## scandium digermanide [Cmcm], (150) surface plane
r²SCAN results
electron work function: 4.3 eV